Computed values

r²SCAN run on As2SSc3 [C2/m] finished: unit-cell parameter a = 6.604 Å, unit cell dimension b = 11.43 Å, c-axis lattice parameter = 3.812 Å, density ρ = 4.475 g/cm^3, average nearest-neighbor distance = 2.694 Å, avg. distance from S to its 6 NNs = 2.693 Å
PBEsol run on Co4Ni2PdPt [Pm] finished: mean atomic volume = 11.8 Å³/atom
r²SCAN run on Co4CuNi [R3] finished: unit-cell parameter a = 4.288 Å, c-axis lattice parameter = 12.23 Å
PBEsol run on TiAgAl2 [I-4m2], neutral Ag vacancy, 36-atom cell, from the pure elements finished: defect formation energy = 1.73 eV
LDA run on Al2Ni10SSe3 [Amm2] (remark: doubtful: it includes the strain energy of another functional's geometry) finished: enthalpy of mixing ΔH_mix from the I4/mmm end members Ni5AlSe2 and Ni5AlS2 = -0.991 meV atom⁻¹
vdW-DF-cx run on manganese gallium oxide(0 1 0) [C2/m], 7.5 Å thick (remark: not the ground state; doubtful: it includes the strain energy of another functional's geometry) finished: surface energy γ = 1.47 J/m2
r²SCAN run on As2In5P2Sb [Cm], neutral H at an interstitial site, 30-atom supercell finished: maximum atomic displacement in the host lattice = 0.479 Å
r²SCAN run on BNU(1 0 0) [Cmcm], 7.1 Å thick finished: DOS within ~0.2 eV of EF = 1.312 states/eV per atom
WC run on La2Ni3Si2(0 0 1) [C2/m], 11.9 Å thick (remark: doubtful: it includes the strain energy of another functional's geometry) finished: surface energy γ = 1.78 J/m2
r²SCAN run on Cu8GaY3 [Cm] finished: DOS within ~0.4 eV of EF = 0.508 states/eV per atom
HSE06 run on Au3Co2Ti3(10-10) [P-62m], 5.9 Å thick (remark: doubtful: it includes the strain energy of another functional's geometry) finished: surface energy γ = 2.52 J/m2
HSE06 run on V3Ru [Fm-3m], (110) surface, 6.3 Å film finished: DOS within ~0.2 eV of EF = 0.729 states/eV per atom
PBEsol+DMFT run on C2Co2CrFe3Y2 [Fmmm] finished: maximum long-time d-shell magnetic moment in the paramagnetic phase = 1.707 μB, largest instantaneous d-shell moment m_inst = 2.444 μB
HSE06 run on AgO8P3(1 1 0) [C2/m], 4.1 Å thick finished: average nearest-neighbor distance = 1.602 Å, z_max − z_min of the slab's atomic positions = 2.737 Å, smallest interatomic separation = 1.477 Å
LDA run on Al7N4P3 [Cm], substitutional O impurity at the P site (site 3 of 3), site fraction 1/6 (remark: doubtful: it includes the strain energy of another functional's geometry) finished: energy of substitution = -3.78 eV
LDA run on Ni2Ta3(1 1 0) [I4/mmm], 8.9 Å thick finished: work function Φ = 4.86 eV
PBEsol run on Ga2SSe2 [Cc], neutral Se vacancy (site 1 of 2), 30-atom cell, from the pure elements finished: defect formation energy = 2.52 eV
PBEsol run on ScIr2Ga4 [R-3m], Zn substituting for Ga (10-fold site), 1 in 16 finished: energy of substitution = 0.51 eV
OFR2 run on D022 tantalum trialuminide [I4/mmm], substitutional Pd impurity at the Ta site, site fraction 1/9 finished: DOS within ~0.4 eV of EF = 0.217 states/eV per atom
LDA run on Ag3Au4La2, (001) film, approximately 7 Å thick, indexed in the ordered unit cell, with Zn on the outermost Au sites finished: DOS within ~0.2 eV of EF = 0.828 states/eV per atom
PBEsol run on As3BiSe6 [P21/m], substitutional Br impurity at the Se site (site 2 of 6), site fraction 1/24 (remark: doubtful) finished: energy of substitution = -0.21 eV
LDA run on Mg2Rh [P-62m], substitutional Li impurity at the Mg site (12-fold site), site fraction 1/18 finished: DOS within ~0.4 eV of EF = 0.359 states/eV per atom
HSE06 run on Ge3SiSn3 [P1], neutral Ge vacancy defect (site 1 of 6), 42-atom supercell finished: DOS within ~0.4 eV of EF = 0.141 states/eV per atom
HSE12+SOC run on AsGaInSb(1 1 0) [P2221], 4.3 Å thick finished: theoretical min. direct gap = 1.990 eV